First-principles data

Task: estimate the r²SCAN+rVV10 result for Sr₄TeSe₃ [P2/c] (at 600 K).
Answer: 50% thermal conductivity accumulation frequency 51 cm⁻¹ and 90% thermal conductivity accumulation frequency 94 cm⁻¹

Task: estimate the r²SCAN+rVV10 result for BeI2 [I41/acd] (at 600 K).
Answer: 50% thermal conductivity accumulation frequency 20 cm⁻¹ and 90% thermal conductivity accumulation frequency 81 cm⁻¹

Q: What does r²SCAN+U give for CaVP2O7 [P-1] (at 300 K)?
A: The 50% thermal conductivity accumulation frequency is 74 cm⁻¹ and the 90% thermal conductivity accumulation frequency is 244 cm⁻¹.

Q: What does r2SCAN give for BaP₈ [P1̄] (at 600 K)?
A: The 50% thermal conductivity accumulation frequency is 39 cm⁻¹ and the 90% thermal conductivity accumulation frequency is 139 cm⁻¹.

Task: estimate the r2SCAN result for MoTbB₄ [Pbam] (at 300 K).
Answer: 50% thermal conductivity accumulation frequency 83 cm⁻¹ and 90% thermal conductivity accumulation frequency 140 cm⁻¹

Q: What does r²SCAN+rVV10 give for CdMgTeSe [R3m] (at 300 K)?
A: The 50% thermal conductivity accumulation frequency is 33 cm⁻¹ and the 90% thermal conductivity accumulation frequency is 86 cm⁻¹.

Task: estimate the r2SCAN result for K2MoO2(P2O7) [C2/c] (at 300 K).
Answer: 50% thermal conductivity accumulation frequency 40 cm⁻¹ and 90% thermal conductivity accumulation frequency 221 cm⁻¹

Q: What does r2SCAN give for HoAsSe [Pnma] (at 300 K)?
A: The 50% thermal conductivity accumulation frequency is 78 cm⁻¹ and the 90% thermal conductivity accumulation frequency is 142 cm⁻¹.

Q: What does r2SCAN give for Ta₄N₅ [I4/m] (at 300 K)?
A: The 50% thermal conductivity accumulation frequency is 84 cm⁻¹ and the 90% thermal conductivity accumulation frequency is 158 cm⁻¹.

Task: estimate the r2SCAN result for Cr₃InMn₂Se₈ [R3̄m] (at 600 K).
Answer: 50% thermal conductivity accumulation frequency 37 cm⁻¹ and 90% thermal conductivity accumulation frequency 105 cm⁻¹

Task: estimate the r²SCAN+rVV10 result for Sr2CaSe3 [P-3m1] (at 600 K).
Answer: 50% thermal conductivity accumulation frequency 72 cm⁻¹ and 90% thermal conductivity accumulation frequency 124 cm⁻¹

Q: What does r²SCAN+rVV10 give for Cd₂GeSiAs₄ [I4̄] (at 300 K)?
A: The 50% thermal conductivity accumulation frequency is 30 cm⁻¹ and the 90% thermal conductivity accumulation frequency is 81 cm⁻¹.

Q: What does r²SCAN+rVV10 give for thorium nitride iodide [P4/nmm] (at 600 K)?
A: The 50% thermal conductivity accumulation frequency is 62 cm⁻¹ and the 90% thermal conductivity accumulation frequency is 430 cm⁻¹.

Task: estimate the r2SCAN result for AlSiP₃ [Pnma] (at 300 K).
Answer: 50% thermal conductivity accumulation frequency 81 cm⁻¹ and 90% thermal conductivity accumulation frequency 220 cm⁻¹

Q: What does r²SCAN+rVV10 give for BaGeSiS₄ [P2₁/m] (at 300 K)?
A: The 50% thermal conductivity accumulation frequency is 33 cm⁻¹ and the 90% thermal conductivity accumulation frequency is 109 cm⁻¹.

Task: estimate the r²SCAN+rVV10 result for In2AlAs3 [I-4m2] (at 600 K).
Answer: 50% thermal conductivity accumulation frequency 36 cm⁻¹ and 90% thermal conductivity accumulation frequency 98 cm⁻¹

Task: estimate the r2SCAN result for BaAl4As2O12 [I4/m] (at 300 K).
Answer: 50% thermal conductivity accumulation frequency 79 cm⁻¹ and 90% thermal conductivity accumulation frequency 276 cm⁻¹

Task: estimate the r2SCAN result for AlCaGeF [P4/nmm] (at 300 K).
Answer: 50% thermal conductivity accumulation frequency 84 cm⁻¹ and 90% thermal conductivity accumulation frequency 264 cm⁻¹

Q: What does r²SCAN+rVV10 give for C₂₂H₁₂MnO₈ [P1̄] (at 300 K)?
A: The 50% thermal conductivity accumulation frequency is 46 cm⁻¹ and the 90% thermal conductivity accumulation frequency is 231 cm⁻¹.

Q: What does r²SCAN+U give for Mn₃Mg₂O₈ [C2/m] (at 600 K)?
A: The 50% thermal conductivity accumulation frequency is 97 cm⁻¹ and the 90% thermal conductivity accumulation frequency is 240 cm⁻¹.

Q: What does r²SCAN+rVV10 give for GaCdSbS [R3m] (at 300 K)?
A: The 50% thermal conductivity accumulation frequency is 35 cm⁻¹ and the 90% thermal conductivity accumulation frequency is 77 cm⁻¹.

Q: What does r2SCAN give for CuBa₂O₂Se [P4/mmm] (at 300 K)?
A: The 50% thermal conductivity accumulation frequency is 70 cm⁻¹ and the 90% thermal conductivity accumulation frequency is 196 cm⁻¹.

Q: What does r²SCAN+rVV10 give for CrSbS4 [C2/m] (at 300 K)?
A: The 50% thermal conductivity accumulation frequency is 68 cm⁻¹ and the 90% thermal conductivity accumulation frequency is 146 cm⁻¹.

Task: estimate the r2SCAN result for CaAl₂O₇B₂ [R3̄c] (at 600 K).
Answer: 50% thermal conductivity accumulation frequency 118 cm⁻¹ and 90% thermal conductivity accumulation frequency 355 cm⁻¹

Task: estimate the r2SCAN result for Cd₂P₃I [C2/c] (at 300 K).
Answer: 50% thermal conductivity accumulation frequency 32 cm⁻¹ and 90% thermal conductivity accumulation frequency 127 cm⁻¹

Q: What does r2SCAN give for Ba3ZnIrO6 [C2/c] (at 300 K)?
A: The 50% thermal conductivity accumulation frequency is 43 cm⁻¹ and the 90% thermal conductivity accumulation frequency is 121 cm⁻¹.

Q: What does r2SCAN give for delta1-molybdenum mononitride (at 300 K)?
A: The 50% thermal conductivity accumulation frequency is 138 cm⁻¹ and the 90% thermal conductivity accumulation frequency is 231 cm⁻¹.

Q: What does r2SCAN give for thulium aluminium borate [R32] (at 300 K)?
A: The 50% thermal conductivity accumulation frequency is 114 cm⁻¹ and the 90% thermal conductivity accumulation frequency is 310 cm⁻¹.

Task: estimate the r2SCAN result for Lu₂BaO₄ [Fd3̄m] (at 600 K).
Answer: 50% thermal conductivity accumulation frequency 42 cm⁻¹ and 90% thermal conductivity accumulation frequency 119 cm⁻¹

Q: What does r²SCAN+U give for CoMg₅O₆ [C2/m] (at 600 K)?
A: The 50% thermal conductivity accumulation frequency is 112 cm⁻¹ and the 90% thermal conductivity accumulation frequency is 379 cm⁻¹.

Q: What does r²SCAN+rVV10 give for Cd₄TeSeS₂ [I4̄2m] (at 300 K)?
A: The 50% thermal conductivity accumulation frequency is 25 cm⁻¹ and the 90% thermal conductivity accumulation frequency is 67 cm⁻¹.

Task: estimate the r²SCAN+U result for FeCuLa₂O₆ [R3̄] (at 300 K).
Answer: 50% thermal conductivity accumulation frequency 115 cm⁻¹ and 90% thermal conductivity accumulation frequency 458 cm⁻¹